Computed values

* O diffusion along the bcc-W Σ13 (431)[-111] symmetrical tilt grain boundary: RPBE (remark: the same calculation in r2SCAN missed its lab check) energy of the substitutional O above the most stable state of O there 0.90 eV, energy of the interstitial O above the most stable state of O there 0.00 eV